With r²SCAN-D4//ωB97X-D3(BJ), we obtain for the gas-phase ion-pair formation e⁻ + SnMe3(NC4H8) → SnMe2(NC4H8)⁺ + CH3⁻ + e⁻ (ligand: pyrrolidino) (remark: not checked against measurements) a thermochemical threshold at 0 K of 8.60 eV.
Calculations on O vacancy with added H near the amorphous Al₂O₃/amorphous In₃GaZn₂O₈ interface (0.4 Å into the a-Al₂O₃ from interface 1) with HSE (remark: one site in one model; a lower structure may be missing; the passivant doesn't stay bonded at the defect; includes a wider rearrangement of the stack; its depth differs with its charge; not checked against measurements) yield a passivation reaction energy referenced to H₂ molecules, with the Fermi level at mid-gap of amorphous In₃GaZn₂O₈ (negative = exothermic) of -1.64 eV.
With harmonic transition-state theory on r²SCAN+rVV10//rev-vdW-DF2, we obtain for the reaction MoO2(NH)* → MoO(OH)N* on Mo/N-terminated β-Mo2N(001) (remark: the same calculation in rev-vdW-DF2 missed its lab check on barriers) a base-10 logarithm of the forward reaction rate constant in s⁻¹ at 200 °C of -5.5, a base-10 logarithm of the forward reaction rate constant in s⁻¹ at 300 °C of -2.3, a base-10 logarithm of the forward reaction rate constant in s⁻¹ at 400 °C of -0.1 and a log10 of the reverse rate constant in s⁻¹ at 300 °C of 0.6.
Calculations on the recoil ejection of H from the surface of H-terminated Si(100)-(2×1) (one H per dimer atom) (outward normal impulse on an outermost hydrogen atom bound to 1 surface silicon atom, 1.18 nm² simulation cell at 0 K) with r²SCAN molecular dynamics (remark: this method missed its lab check on differences between elements' cohesive energies) yield a recoil energy at the ejection threshold of 3.62 eV and a recoil threshold in units of the frozen-atom removal energy of 1.03.
Calculations on the reaction C4H9S* + H* → BuSH at a full inhibitor layer of butanethiol (bound by BuSH + OH* → C4H9S* + H2O; 3.3 per nm²) on amorphous HfO₂ with 6.7×10¹⁴ OH/cm² (supercell area of 1.19 nm²) with transition-state theory on r²SCAN+rVV10 (remark: this method missed its lab check on layers' densities and losses; one patch of a glass that a learned potential made) yield a base-10 logarithm of the product desorption rate constant in s⁻¹ at 250 °C of 5.1.
With CCSD(T) with measured sublimation enthalpies, we obtain for the reaction Ir(CH2CHCH2)3(g) + 3/2 H2(g) → Ir(s) + 3 CH3CHCH2(g) a 298 K reaction enthalpy of -1.79 eV.
With rev-vdW-DF2//r²SCAN+rVV10, we obtain for bis(N,N'-diisopropylacetamidinato)nickel adsorbed on α-cristobalite SiO2(101) with 4.9 single silanols per nm² (coverage 0.61 per nm², intact) (remark: the same calculation in r2SCAN+rVV10 missed its lab check) an adsorbate binding energy E_b (more negative = stronger binding) of -1.82 eV.
With r²SCAN with HSE06 band edges, we obtain for interstitial P in ferroelectric LiTaO3 [R3c] (in the growth that favours it most, with chemical potentials relative to the elements of -0.16 eV for P) (remark: a lower state may be missing; an unsure finite-size correction; not checked against measurements) a defect formation energy ΔH_D,q (q = +5, E_F = E_V) of -14.43 eV and a formation energy for E_F in the middle of the band gap of -0.84 eV.